413 MAX phase AlTi₄N₃(0001)/orthorhombic YF₃(010) interface; r2SCAN+rVV10 (remark: this method failed a lab check: work of separation); work of separation: 0.93 J/m²
trigonal ZrTe₂(0001)/Nowotny–Juza LiZnP(110); r2SCAN+rVV10 with HSE06 band edges (remark: this method failed a lab check: a barrier's change between two metals on one substrate); electron barrier: 1.69 eV; hole barrier: 0.16 eV
bcc Cr(111)/orthorhombic Ag₂BaSnSe₄(010) interface; r2SCAN+rVV10; shortest distance across: 2.47 Å; interface dipole: -0.57 eV
cubic MnSe(100) with a cubic Cu₃VS₄(100) overlayer; r2SCAN+rVV10 with HSE06 band edges; valence offset (film less substrate): -0.92 eV; conduction offset (film less substrate): -1.12 eV
tetragonal HfH₂(112)/rhombohedral Al₂O₃(0001); r2SCAN+rVV10 with HSE06 band edges (remark: this method failed a lab check: a barrier's change between two metals on one substrate); electron barrier: 3.37 eV; hole barrier: 4.83 eV
Cu3Au-type VIr₃(110)/rhombohedral RbErO₂(10-14); r2SCAN+rVV10 with HSE06 band edges (remark: this method failed a lab check: a barrier's change between two metals on one substrate; 4f levels left out); electron barrier: 1.67 eV; hole barrier: 3.42 eV
cubic InAs(110) with a chalcopyrite CuInTe₂(110) overlayer; r2SCAN+rVV10 with dielectric-dependent hybrid r2SCAN band edges; valence offset (film less substrate): 0.29 eV
trigonal ZrS₂(0001)/monoclinic HfSe₃(001) interface; r2SCAN+rVV10; work of separation: 0.27 J/m²; shortest distance across: 3.46 Å; interface dipole: 0.16 eV
Immm CsS(011) on P4/nmm SrHBr(001); r2SCAN+rVV10; work of separation: 0.15 J/m²; shortest distance across: 3.72 Å; interface dipole: -0.08 eV
P4/nmm BaZrN2(001) on Fm-3m LiF(100); r2SCAN+rVV10 with HSE06 band edges; valence offset (film less substrate): 5.14 eV; conduction offset (film less substrate): -4.73 eV
fluorite-type PtIn₂(110)/cubic YPo(100) interface; r2SCAN+rVV10; work of separation: 1.32 J/m²; shortest distance across: 2.72 Å; contact potential: 1.14 eV
monoclinic Ta₂O₅(100) with an orthorhombic Ca₂Si(001) overlayer; r2SCAN+rVV10 with HSE06 band edges; valence offset (film less substrate): 4.11 eV; conduction offset (film less substrate): 0.10 eV
hexagonal WC(10-10)/orthorhombic InGaN₂(100) [wurtzite (11-20)] interface; r2SCAN+rVV10; shortest distance across: 1.51 Å; interface dipole: 1.11 eV
cubic BP(110) with a cubic ZrOS(110) overlayer; r2SCAN+rVV10 with HSE06 band edges; valence offset (film less substrate): -1.66 eV; conduction offset (film less substrate): -0.13 eV
D019 Ti₃Al(20-21)/monoclinic Ca₃V₂O₈(11-2); r2SCAN+rVV10 with HSE06 band edges (remark: this method failed a lab check: a barrier's change between two metals on one substrate); electron barrier: 0.52 eV; hole barrier: 4.48 eV
antimony replacing silicon at the interface between NiSi(212) and Si(001), 0.56 × 10¹⁴ atoms per square centimeter; DFT-r2SCAN (remark: an idealized interface; this method failed its lab check); shift of the electron barrier (doped less clean): -0.06 eV
cubic CuCl(110) with a tetragonal ZnSiAs₂(110) overlayer; r2SCAN+rVV10 (remark: this method missed its lab check); valence offset (film less substrate): -0.15 eV; conduction offset (film less substrate): 0.29 eV
crystalline Ta₃WN₄/amorphous Al₂O₃ interface, with 4.5 O/nm² at the interface; DFT-r2SCAN (remark: a learned potential made the glass); work function of the parted electrode: 6.038 eV
orthorhombic GeF₂(100)/monoclinic Ba₂TiO₄(10-1) interface; r2SCAN+rVV10; work of separation: 0.98 J/m²; shortest distance across: 1.80 Å; interface dipole: 0.79 eV
film of AgMg(110) on Al-terminated 211 MAX-structured Ta₂AlC(0001); r2SCAN+rVV10; work of separation: 2.53 J/m²; work of adhesion (at most twice the metal's surface energy): 2.18 J/m²; contact angle: 0 degrees; spacing: 2.27 Å
crystalline Hf₃AlC₄/amorphous Al₂O₃ interface, with 2 O/nm² at the interface; DFT-r2SCAN (remark: a learned potential made the glass; this method failed its lab check); effective work function: 3.511 eV
monolayer SnS2 on Ta(100); r2SCAN+rVV10 with HSE06 band edges (remark: the sheet didn't stay whole; this method failed a lab check: a barrier's change between two contacts, against spectra); electron barrier: 0.686 eV; hole barrier: 1.778 eV
crystalline Nb₃Re/amorphous HfO₂ interface; r2SCAN with HSE06 band edges (remark: a learned potential made the glass; doubtful); hole barrier: 4.122 eV
Fm-3m Rh2P(111) on P-3m1 CaMg2N2(0001); r2SCAN+rVV10; shortest distance across: 1.99 Å; interface dipole: 1.64 eV
film of Sb(0001) on rutile-structured ZnF₂(110); r2SCAN+rVV10; spacing: 2.26 Å
tetragonal Ta₂Ni(101)/trigonal Mg₃Nb₆O₁₁(10-10); r2SCAN+rVV10 with HSE06 band edges (remark: this method failed a lab check: a barrier's change between two metals on one substrate); electron barrier: 0.57 eV; hole barrier: 0.61 eV
orthorhombic CoB(001)/orthorhombic LaYO₃(110); r2SCAN+rVV10 with HSE06 band edges (remark: this method failed a lab check: a barrier's change between two metals on one substrate); electron barrier: 3.38 eV; hole barrier: 2.98 eV
hexagonal MoSe₂(0001)/cubic GeTe(111) interface; r2SCAN+rVV10; work of separation: 0.33 J/m²; shortest distance across: 3.13 Å; interface dipole: -0.04 eV
orthorhombic ScAlN₂(110)/body-centered cubic Mo(110) interface; r2SCAN+rVV10 (remark: an idealized interface; this method failed its lab check); inverse interface capacitance with relaxed ions: -1.1 m²/F; added equivalent oxide thickness with relaxed ions: -0.4 Å
Ti₃Mn/amorphous HfSiO₄ interface; r2SCAN with HSE06 band edges (remark: a learned potential made the glass; doubtful); hole barrier: 4.869 eV
AlAs/Al₀.₃₁₂₅Ga₀.₆₈₇₅As interface, pseudomorphic on GaAs(001); HSE06 + spin-orbit coupling; electron barrier from the first layer into the second: 0.154 eV; hole barrier from the first layer into the second: -0.407 eV; calculated first layer's gap: 1.971 eV; calculated second layer's gap: 1.718 eV
AlAs0.3125Sb0.6875/InAs0.9375Sb0.0625 on InAs(110); HSE06 + spin-orbit coupling; electron barrier from the first layer into the second: -1.273 eV; hole barrier from the first layer into the second: 0.011 eV; calculated first layer's gap: 1.482 eV; calculated second layer's gap: 0.221 eV